Task: estimate the r²SCAN on r²SCAN+rVV10 geometries result for a freestanding anatase-phase (I41/amd) TiO<sub>2</sub> nanosheet with (101) faces and 6 cation layers (2×1 cell with bare faces: 1 Y substituted for Ti, 1 H_i, 39 Å² cell, dopant layer = 2nd cation layer from the surface) (remark: not checked against measurements).
Answer: solution energy (taking up bixbyite Y2O3 and H2O and giving off rutile TiO2) 0.554 eV per Y and doping-induced shift of the dopant-side vacuum level relative to the far-side vacuum level -0.23 eV

Task: estimate the LDA on r²SCAN+rVV10 geometries result for a free-standing (101) slab of tetragonal (P42/nmc) Hf<sub>0.5</sub>Zr<sub>0.5</sub>O<sub>2</sub> with 6 cation layers (indexed on a 3.6 × 3.6 × 5.2 Å cell, Hf and Zr in alternate planes, with 2 H2O taken up on each face, doped with 2 Y for Hf and 1 O vacancy per 45 Å² cell, dopants in the middle layers) (remark: not checked against measurements).
Answer: ΔE<sub>sol</sub> (host + bixbyite Y<sub>2</sub>O<sub>3</sub> → doped host + monoclinic HfO<sub>2</sub>) -0.369 eV per Y

Q: What does r²SCAN on r²SCAN+rVV10 geometries give for a free-standing (-111) slab of monoclinic (P21/c) ZrO<sub>2</sub> with 6 cation layers ((2×1) surface supercell, unpassivated, 2 Y_Zr + 1 V_O per 89 Å², dopants in the central layers) (remark: not checked against measurements)?
A: The ΔE<sub>sol</sub> (host + bixbyite Y<sub>2</sub>O<sub>3</sub> → doped host + monoclinic ZrO<sub>2</sub>) is 0.725 eV per Y and the size of the change in the vacuum-level discontinuity caused by doping is 0.14 eV.

Q: What does one-shot HSE06 on r²SCAN+rVV10 orbitals and geometries give for a free-standing (100) film of 6 cation layers cut from polar orthorhombic (Pca21) HfO2 (polar axis c, 1×2 cell, bare, doped with 1 Y for Hf and 1 interstitial H per 51 Å² cell, dopants in the second cation layer) (remark: not checked against measurements; includes a move of the H to the surface)?
A: The energy of solution with bixbyite Y<sub>2</sub>O<sub>3</sub> and H<sub>2</sub>O as reactants and monoclinic HfO<sub>2</sub> as product is -0.717 eV per Y.

Task: estimate the r²SCAN on r²SCAN+rVV10 geometries result for a (0001)-cut slab of B4 (wurtzite, P63mc) AlN with 7 cationic layers and vacuum on both sides (2×2 supercell, 3 × (OH⁻ on the +P face, H⁺ on the −P face), 1 Y_Al per 33 Å² cell in the middle layers) (remark: not checked against measurements).
Answer: solution energy (taking up rock-salt YN and giving off wurtzite AlN) 2.679 eV per Y